Computed values

MgCd2Hg2Se5 [R3m, no. 160] by DFT-HSE06 → calculated smallest direct gap 0.856 eV